First-principles data

Compound  Space group  Method  Result
Cu2Sr2AsP  P-6m2  HSE06 hybrid DFT  calculated least direct gap 0.96 eV; calculated band gap with spin-orbit coupling 0.37 eV; calculated least direct gap with spin-orbit coupling 0.93 eV
C10H13ClN4O  Cc  HSE06 hybrid DFT  calculated least direct gap 4.06 eV; calculated band gap with spin-orbit coupling 4.02 eV
InTlAs2O7  P-1  HSE06 hybrid DFT  calculated least direct gap 4.75 eV; calculated band gap with spin-orbit coupling 4.70 eV; calculated least direct gap with spin-orbit coupling 4.73 eV
AgLaCa2Te4  P2/m  r2SCAN+rVV10  calculated least direct gap 1.19 eV; calculated band gap with spin-orbit coupling 0.85 eV
MgGe2Br6  C2/m  HSE06 hybrid DFT  calculated least direct gap 3.46 eV; calculated band gap with spin-orbit coupling 3.26 eV
C16H20O2P2  P21/c  HSE06 hybrid DFT  calculated least direct gap 3.49 eV; calculated band gap with spin-orbit coupling 3.40 eV
In2Ca2O5  Pnma  HSE06 hybrid DFT  calculated least direct gap 2.68 eV; calculated band gap with spin-orbit coupling 2.68 eV
TlCs3Se3  C2/m  HSE06 hybrid DFT  calculated least direct gap 2.48 eV; calculated band gap with spin-orbit coupling 2.36 eV; calculated least direct gap with spin-orbit coupling 2.36 eV